Simulation summary

Task: estimate the DFT-r2SCAN result for Ti2AlC (No. 194) (MAX-phase structure, in shear on (0001) along [2-1-10], other stresses relaxed).
Answer: E_strain at shear strain γ = 1.4% 1.0 meV per atom, E_strain at shear strain γ = 3.5% 6.3 meV per atom, E_strain at shear strain γ = 7% 24.2 meV per atom, E_strain at shear strain γ = 10.5% 51.6 meV per atom, E_strain at shear strain γ = 12.2% 67.7 meV per atom and E_strain at shear strain γ = 14% 84.8 meV per atom

Q: What does r²SCAN+rVV10 give for Sb2Te3 (No. 166) (tetradymite structure, in tension along [10-10], other stresses relaxed)?
A: The E_strain at tensile strain ε = 1% is 0.6 meV per atom, the E_strain at tensile strain ε = 2.5% is 3.6 meV per atom and the E_strain at tensile strain ε = 5% is 13.7 meV per atom.

Task: estimate the DFT-r2SCAN result for BeO (No. 186) (wurtzite structure, in tension along [0001], other stresses relaxed).
Answer: E_strain at tensile strain ε = 11.2% 97.0 meV per atom and E_strain at tensile strain ε = 12.5% 111.7 meV per atom

Q: What does DFT-r2SCAN give for an ordered substitutional alloy with Si occupying 1/8 of the In sites in InP (No. 216) (neutral In7SiP8 cell of symmetry F-43m, in tension along [111], other stresses relaxed)?
A: The E_strain at tensile strain ε = 1% is 0.6 meV per atom, the E_strain at tensile strain ε = 2.5% is 3.6 meV per atom, the E_strain at tensile strain ε = 5% is 15.0 meV per atom, the E_strain at tensile strain ε = 7.5% is 34.8 meV per atom, the E_strain at tensile strain ε = 10% is 62.3 meV per atom and the E_strain at tensile strain ε = 12.5% is 96.4 meV per atom.

Task: estimate the DFT-r2SCAN result for InAs (F-43m) (in biaxial tension in (111), equal strains in the plane, free along its normal).
Answer: energy relative to the unstrained crystal at 24% in-plane biaxial strain 690.7 meV per atom and energy relative to the unstrained crystal at 26% in-plane biaxial strain 769.2 meV per atom

Task: estimate the DFT-r2SCAN result for Ge (No. 194) (hexagonal-diamond structure, in tension along [10-10], other stresses relaxed).
Answer: E_strain at tensile strain ε = 15% 171.8 meV per atom, E_strain at tensile strain ε = 17.5% 219.8 meV per atom, E_strain at tensile strain ε = 20% 268.8 meV per atom, E_strain at tensile strain ε = 22.5% 317.7 meV per atom and E_strain at tensile strain ε = 25% 364.8 meV per atom

Task: estimate the DFT-r2SCAN result for Si2N2O (No. 36) (sinoite structure, axes c < b < a, in tension along [100], other stresses relaxed).
Answer: E_strain at tensile strain ε = 1% 1.1 meV per atom, E_strain at tensile strain ε = 2.5% 6.8 meV per atom, E_strain at tensile strain ε = 5% 27.1 meV per atom, E_strain at tensile strain ε = 7.5% 60.7 meV per atom, E_strain at tensile strain ε = 10% 107.1 meV per atom and E_strain at tensile strain ε = 12.5% 165.7 meV per atom